hexagonal molybdenum ditelluride, Li interstitial by DD-RSH-CAM (remark: a lower state may be missing; this method missed its lab check) => highest stable charge 1 e, lowest stable charge 0.00 e
Ti2CN (I41/amd), interstitial B, most stable site, B next to 1 N and 2 C and 1 Ti by r2SCAN => vibrational energy ħω of B in the fixed host (lowest of three modes) 93 meV, vibrational energy ħω of B in the fixed host (middle of three modes) 95 meV, vibrational energy ħω of B in the fixed host (highest of three modes) 102 meV
amorphous In-Ga-Zn oxide (In:Ga:Zn = 2:1:3), O atom (bonded to 1 In and 2 Zn; 3.32 Å from the defect) at an O vacancy (charge 0; the missing O was bonded to 1 Ga and 2 Zn; nearest metals Ga at 1.4 Å, Zn at 1.5 Å, Zn at 2.1 Å, Zn at 3.1 Å and In at 3.5 Å) by HSE06 on r2SCAN geometries (remark: such values missed their lab check; a learned potential made the glass) => quadrupole coupling C_Q of ¹⁷O 6.30 MHz
hydrogen–nitrogen-vacancy complex in the vicinity of the Si(001)–Si2N2O interface, 0.2 Å deep in Si, measured from interface 1 by HSE06 (remark: one site in one model; the passivant doesn't stay bonded at the defect; its depth differs with its charge) => net spin moment (charge state +2) 0.00 μB, length of the H atom's shortest bond, to N (charge state +2) 1.027 Å, intrinsic atomic orbital (IAO) charge of the H atom (charge state +2) 0.32 e
gaseous Mo(NHSi(NH2)3)(N(CH3)2)3 by ωB97M-V//ωB97X-D3(BJ) (remark: a ground state's spin is unsure) => ground-state spin multiplicity 1
fluorinated (-111) face of monoclinic-phase HfO2 carrying 18.3 fluorine atoms per square nanometer, N atom (bonded to 2 C and Zr, and to Hf of the surface) of intact adsorbed ZrCp(NMe2)3, coverage 0.76 × 10¹⁴ cm⁻² by r2SCAN on r2SCAN+rVV10 geometries (remark: the surface is metastable, as it has a lower form; partly dissociated, with a bond stretched by over 18%; a bond of the surface opens) => Bader charge of N (ground state) -1.30 e, Bader charge of N (with the core hole, counting its charge) -1.21 e, adsorbate's gain of Bader electrons with the core hole (which overstates the charge transfer) 0.25
CH2OH adsorbed on the (0001) surface of ruthenium precovered with 1.3 dmbd per nm², 1.59 nm² cell, dmbd: 2,3-dimethylbutadiene by rev-vdW-DF2 => shortest bond from adsorbate C to surface Ru 2.13 Å, shortest bond from adsorbate O to surface Ru 2.23 Å, C-H bond length within the adsorbate 1.10 Å, C-O bond length within the adsorbate 1.49 Å, O-H bond length within the adsorbate 0.98 Å
amorphous InGaO_x (In/Ga = 1/2), metal with a share of the trapped electrons at an O vacancy (charge 0) by HSE06 ΔSCF on r2SCAN geometries (remark: not checked against measurements; a learned potential made the glass; some sites may ionize in a larger cell; some sites include a lasting rearrangement of the glass) => core-level Ga 2p binding-energy shift (relative to its element's mean in the defect-free film, mean over 38 sites where that is Ga) -0.40 eV, core-level Ga 2p binding-energy shift (relative to its element's mean in the defect-free film, lowest of 38 sites where that is Ga) -1.20 eV, core-level Ga 2p binding-energy shift (relative to its element's mean in the defect-free film, highest of 38 sites where that is Ga) 0.16 eV, scatter (1σ) of the core-level Ga 2p binding-energy shift (over 38 sites where that is Ga) 0.28 eV, core-level Ga 2p binding-energy shift (relative to its element's mean in the defect-free film, mean over the 32 sites where it's bonded to 3 O) -0.40 eV, core-level Ga 2p binding-energy shift (relative to its element's mean in the defect-free film, mean over the 6 sites where it's bonded to 4 O) -0.41 eV